DFT results

| formula | symmetry | system | functional | result |
|---|---|---|---|---|
| LiPr2FeSi4 (lithium praseodymium iron silicide) | Amm2, No. 38 | - | a learned potential, on a structure that the potential relaxed and DFT didn't | MLIP-relaxed volume (no DFT relaxation) 17.92 Å³/atom; E_f (MLIP energy and geometry, not DFT-relaxed) -0.538 eV per atom; machine-learned force field energy above the hull of competing phases (MLFF-optimised geometry, not optimised by DFT) 81 meV/atom |
| Pa3O4N2Br | R-3m | (0001) surface | DFT (PBE) | valence band maximum below the vacuum level 6.92 eV |
| olivine-type LiScGeO4 | - | - | r2SCAN meta-GGA | formation energy from the elements -2.69 eV per atom |
| Cs-Pd-Pb compound CsPd3Pb5 | P6/mmm, No. 191 | spin-unpolarized | r2SCAN+rVV10 | crystallographic density Dx 9.80 g/cm³; atomization energy per atom 3.54 eV per atom; N(EF) 0.74 per eV per atom |
| Ca2MgH6 (calcium magnesium hydride) | Fm-3m, No. 225 | - | r2SCAN meta-GGA | crystallographic density Dx 1.89 g/cm³; atomization energy per atom 2.62 eV per atom |
| Mn2NiGe2 (manganese nickel germanide) | P-6m2, No. 187 | - | r2SCAN meta-GGA | formation energy from the elements -0.24 eV per atom |
| ThNi | Pnma | - | r2SCAN+rVV10 | crystallographic density Dx 11.46 g/cm³; energy above the convex hull of competing phases 5 meV/atom; atomization energy per atom 6.05 eV per atom; N(EF) 0.77 per eV per atom |
| Ti(SO4)2 | P-3 | - | r2SCAN+D4 | magnetic moment per atom 0.00 μB/atom |
| marcasite-type osmium diphosphide(101) | - | - | r2SCAN meta-GGA | surface energy per unit area 1.78 J/m2 |
| Rb2CdHfO4 (rubidium cadmium hafnium oxide) | P2/m, No. 10 | - | r2SCAN meta-GGA | atomic volume 15.8 Å³/atom |
| Pd-Ag-Au compound Pd2Ag3Au4 | C2/m, No. 12 | (001) facet | PET-MAD, on a structure that it relaxed and DFT didn't | MLIP adsorption energy E_ads of O at the MLIP-relaxed geometry 2.51 eV; OOH adsorption energy from relaxation with a machine-learned potential 4.23 eV; ΔE_ads(O) − ΔE_ads(OOH) (MLIP energies, MLIP-relaxed geometry) -1.72 eV |
| NV⁻ in diamond at (+1.25, +1.25, 0)% strain | - | - | r2SCAN energies of spin-polarised determinants | energy of the singlet state above the triplet 0.28 eV |